1. Si(NH2) → Si + NH2 (gas phase): r²SCAN-D4//ωB97X-D3(BJ) (remark: not checked against measurements) energy required to break the bond at T = 0 K 4.29 eV
2. a-InGaZnO4 obtained at a quenching rate of 3 K ps⁻¹, O atom (bonded to 2 In and 1 Ga; 3.90 Å from the defect) at an O vacancy (charge 0; the missing O was bonded to 2 Ga and 1 Zn; nearest metals Zn at 1.4 Å, Ga at 1.6 Å, Ga at 2.6 Å, Ga at 3.2 Å and Zn at 3.5 Å): r²SCAN (remark: such values missed their lab check; a learned potential made the glass) C_Q (e²qQ/h) of ¹⁷O 5.77 MHz, asymmetry parameter η of the electric field gradient tensor 0.22
3. 3C-GaP, O substituting for P next to H at an interstitial site, energetically preferred configuration in each charge state: HSE06 (remark: not checked against measurements) minimum principal component of the elastic dipole tensor for q = 0 (positive = expansive) -10.7 eV, middle principal value of the elastic dipole tensor Pij at q = 0 (positive = expands the crystal) -10.7 eV, largest principal value of the elastic dipole tensor in charge state 0 (positive for lattice expansion) 8.8 eV
4. intermediate of the gas-phase reaction Hf(CH3O)3Cp + HOSiH2OSiH2OH → Hf(OSiH2OSiH2OH)(CH3O)3 + CpH, singlet, whose only reacting bonds are the old H-O and the new Hf-O and the new H-C; path: direct proton transfer from the second OH; second reactant: a molecular model of a pair of neighbouring silanols; surface modeled: silica: r²SCAN-D4//ωB97X-D3(BJ) (remark: not checked against measurements) enthalpy change from the free reactants at 298 K -71.5 kJ mol⁻¹
5. adsorbed C2H5 on the Al/Rh-terminated (110) surface of RhAl, supercell area of 1.01 nm²: optB88-vdW//rev-vdW-DF2 (remark: not checked against measurements; a forced packing, past saturation) mean reaction energy per adsorbate for forming the adlayer from CH4(g) and H2(g), at 9.9 nm⁻² 2.26 eV
6. Mg-substituted wurtzite BeO (4.17% cation-site substitution), σ = 0, single SQS configuration, Be46Mg2O48: LDA (remark: not checked against measurements) electromechanical coupling coefficient k_t² 1.3 %
7. Al on Hf's site in a stack of amorphous HfO2 between Ti3AlC(001) electrodes, 9.1 Å from the electrode's outer plane at interface 2, in the amorphous HfO2, at a site bonded to 7 O, 7.2×10¹³ per cm²: r²SCAN (remark: one site in one model; the oxide holds a little charge at the Fermi level) charge state q(EF = EF,electrode) -1 e
8. unsupported (110) nanosheet comprising 8 cationic layers of m-Hf0.5Zr0.5O2 (P21/c), 2×1 slab model, Hf and Zr on alternating atomic planes, nothing adsorbed: r²SCAN+rVV10 (remark: not checked against measurements) surface energy γ (mean of both faces) 1.80 J/m², ΔE_tot w.r.t. the bulk P21/c phase 538.0 meV per cation, E_rel of the parent crystal (reference: bulk monoclinic P21/c) 0.4 meV per cation, absolute vacuum-level difference between the two surfaces 0.05 eV
9. the Σ17 (334)[1-10] symmetric tilt grain boundary in CsCl-type RuAl: r²SCAN (remark: not checked against measurements) GB energy 1.644 J/m², areal excess volume 0.33 angstrom
10. low-cristobalite SiO2(101) with single (non-geminal) silanols at an areal density of 4.9 nm⁻², ordered monolayer of the silanetriol C11H24O3Si (O-H* + R-Si(OH)3 → O-Si(OH)2R* + H2O, R = undec-10-enyl): r²SCAN+rVV10 on rev-vdW-DF2 geometries (remark: this kind of calculation missed its lab check; the silanes aren't cross-linked) packing density with the lower energy per molecule (2.45 vs. 4.9) 2.45 molecules/nm²
11. gas-phase ligand exchange Ir(acac)(cod) + Si2H6 → IrH(cod) + CH3C(O)CHC(CH3)OSiH2SiH3, acac: acetylacetonate, cod: 1,5-cyclooctadiene: transition-state theory with Eckart tunneling on PW6B95-D3(BJ)//ωB97X-D3(BJ) (remark: not checked against measurements) common logarithm of the high-pressure limiting rate coefficient in cm³ molecule⁻¹ s⁻¹ at 100 °C -29.2, common logarithm of the high-pressure limiting rate coefficient in cm³ molecule⁻¹ s⁻¹ at 200 °C -24.6, common logarithm of the high-pressure limiting rate coefficient in cm³ molecule⁻¹ s⁻¹ at 300 °C -22.4, common logarithm of the high-pressure limiting rate coefficient in cm³ molecule⁻¹ s⁻¹ at 400 °C -21.3
12. hydrolysis of the Si-H bond of Si(GeH3)2(SiH3)-H (SiGe cluster model) in water, in neat water with 3 additional explicit waters, associative route: r²SCAN-D4/SMD//B3LYP-D4 (remark: this method missed its lab check; in ωB97M-V/SMD it lies below a neighboring minimum, so is no barrier from that side) free energy of activation from the separated reactants to the first transition state at 25 °C (Si–O bond formation with 2 hydrogen transfers) 100.2 kJ mol⁻¹
13. ScF3 (R-3c): RPBE//rev-vdW-DF2 (remark: not checked against measurements; has imaginary modes) formation enthalpy -3.87 eV per atom; vs observed: ScF3 (Pm-3m): formation enthalpy -389.4 kcal/mol (298 K)
14. formation of Si3H8 from Si2H6 and SiH2 via gas-phase insertion: ωB97M-V//ωB97X-D3(BJ) enthalpy of reaction at 298 K -223.5 kJ mol⁻¹, ΔrG(100 °C, 1 bar) -171.1 kJ mol⁻¹, ΔrG(200 °C, 1 bar) -156.5 kJ mol⁻¹, ΔrG(300 °C, 1 bar) -142.0 kJ mol⁻¹, ΔrG(400 °C, 1 bar) -127.5 kJ mol⁻¹
15. L12 ZrIr3 (Pm-3m), r2SCAN structure: r²SCAN with spin–orbit coupling mean Fermi velocity vF 5.71 ×10⁵ m/s
16. *Al(CH3)Br2 → *Al(CH3)Br + *Br over Mo(110): rev-vdW-DF2 (remark: this method missed its lab check; no saddle, as the path falls straight to the products; a reactant or product has no intact minimum; further bonds break past the saddle) maximum energy along the proposed reaction path, relative to the gas-phase reactant -2.83 eV